DFT results

## orthorhombic HgRbICl2 (Pmmn, #59)
r²SCAN+rVV10 shifted to the HSE06 gap results
onset of direct absorption at 1 per μm: 3.41 eV
computed onset above band gap: 0.08 eV
onset of direct absorption at 10 per μm: 4.06 eV
direct absorption at 589 nm: 0.00 per μm
efficiency of an ideal solar cell 0.5 μm thick by direct absorption: 1.6 %

## hexagonal gadolinium oxysulphide (P-3m1, #164)
r²SCAN shifted to the HSE06 gap results
onset of direct absorption at 1 per μm: 4.62 eV
computed onset above band gap: 0.53 eV
onset of direct absorption at 10 per μm: 5.09 eV
direct absorption at 589 nm: 0.00 per μm
efficiency of an ideal solar cell 0.5 μm thick by direct absorption: 0.0 %

## C6H6AgLiN4 (P21/c)
r²SCAN+rVV10 shifted to the HSE06 gap results
onset of direct absorption at 1 per μm: 4.56 eV
computed onset above band gap: 0.03 eV
onset of direct absorption at 10 per μm: 4.60 eV
direct absorption at 589 nm: 0.00 per μm
efficiency of an ideal solar cell 0.5 μm thick by direct absorption: 0.0 %

## orthorhombic NpK2CsO5 (Immm, #71)
r²SCAN shifted to the HSE06 gap results
onset of direct absorption at 1 per μm: 4.08 eV
computed onset above band gap: 0.99 eV
onset of direct absorption at 10 per μm: 4.12 eV
direct absorption at 589 nm: 0.00 per μm
efficiency of an ideal solar cell 0.5 μm thick by direct absorption: 0.7 %

## monoclinic VRbOF4 (P2_1/c, #14)
r²SCAN shifted to the HSE06 gap results
onset of direct absorption at 1 per μm: 5.49 eV
computed onset above band gap: 0.06 eV
onset of direct absorption at 10 per μm: 6.27 eV
direct absorption at 589 nm: 0.00 per μm
efficiency of an ideal solar cell 0.5 μm thick by direct absorption: 0.0 %

## monoclinic ZrCs2Br4Cl2 (C2/m, #12)
r²SCAN+rVV10 shifted to the HSE06 gap results
onset of direct absorption at 1 per μm: 4.16 eV
computed onset above band gap: 0.19 eV
onset of direct absorption at 10 per μm: 4.22 eV
direct absorption at 589 nm: 0.00 per μm
efficiency of an ideal solar cell 0.5 μm thick by direct absorption: 0.0 %

## orthorhombic Cs5AsS4Cl2 (Amm2, #38)
r²SCAN+rVV10 shifted to the HSE06 gap results
onset of direct absorption at 1 per μm: 3.78 eV
computed onset above band gap: 0.37 eV
onset of direct absorption at 10 per μm: 4.25 eV
direct absorption at 589 nm: 0.00 per μm
efficiency of an ideal solar cell 0.5 μm thick by direct absorption: 0.5 %

## monoclinic C6H12CuN4OS2 (Cc, #9)
r²SCAN+rVV10 shifted to the HSE06 gap results
onset of direct absorption at 1 per μm: 3.64 eV
computed onset above band gap: 0.01 eV
onset of direct absorption at 10 per μm: 6.06 eV
direct absorption at 589 nm: 0.00 per μm
efficiency of an ideal solar cell 0.5 μm thick by direct absorption: 0.7 %

## orthorhombic CuCNH2S2 (P2_12_12_1, #19)
r²SCAN shifted to the HSE06 gap results
onset of direct absorption at 1 per μm: 2.88 eV
computed onset above band gap: 0.13 eV
onset of direct absorption at 10 per μm: 3.04 eV
direct absorption at 589 nm: 0.00 per μm
efficiency of an ideal solar cell 0.5 μm thick by direct absorption: 5.8 %

## rhombohedral lithium orthotellurate (Li6TeO6) (R-3, #148)
r²SCAN shifted to the HSE06 gap results
onset of direct absorption at 1 per μm: 5.58 eV
computed onset above band gap: 0.53 eV
onset of direct absorption at 10 per μm: 6.01 eV
direct absorption at 589 nm: 0.00 per μm
efficiency of an ideal solar cell 0.5 μm thick by direct absorption: 0.0 %

## monoclinic PbAg2Cl4 (C2/m, #12)
r²SCAN+rVV10 shifted to the HSE06 gap results
onset of direct absorption at 1 per μm: 4.08 eV
computed onset above band gap: 0.17 eV
onset of direct absorption at 10 per μm: 4.34 eV
direct absorption at 589 nm: 0.00 per μm
efficiency of an ideal solar cell 0.5 μm thick by direct absorption: 0.0 %

## monoclinic C6H14N4O8S2 (Cc, #9)
r²SCAN+rVV10 shifted to the HSE06 gap results
onset of direct absorption at 1 per μm: 4.65 eV
computed onset above band gap: 0.00 eV
onset of direct absorption at 10 per μm: 4.67 eV
direct absorption at 589 nm: 0.00 per μm
efficiency of an ideal solar cell 0.5 μm thick by direct absorption: 0.0 %